First-principles data

With DFT (PBEsol), we obtain for CoNiAl4O8 (space group F-43m) (remark: not the ground state) an energy of formation of -2.4 eV/atom. Calculations on TiNiAl4 (space group P-1) with r²SCAN+rVV10 (remark: doubtful: it includes the strain energy of another functional's geometry) yield an energy of formation of -0.3 eV/atom. Calculations on C11H15AgCl2N2O2 (space group P1) with HSE06+D3(BJ) (remark: doubtful: it includes the strain energy of another functional's geometry) yield an energy of formation of -0.2 eV/atom. Calculations on SnBr2O3S2 (space group P3_121) with rev-vdW-DF2 yield an energy of formation of -0.8 eV/atom. Calculations on Ti3Mo (space group Cmcm) with r2SCAN meta-GGA yield an energy of formation of 0.0 eV/atom. Calculations on Cu2Bi2ZrO4SeS (space group Cmcm) with DFT (PBEsol) yield an energy of formation of -1.5 eV/atom. Calculations on Mg8Pt4Pd2ZnCu (space group P2/m) with r2SCAN meta-GGA yield an energy of formation of -0.7 eV/atom. Calculations on YAuSi (space group P63/mmc) with rev-vdW-DF2 yield an energy of formation of -0.9 eV/atom.